{"compound": "Y2PdSn6", "space_group": "Cmmm", "system": "(041) surface", "method": "DFT (r2SCAN)", "work function [eV]": 4.0}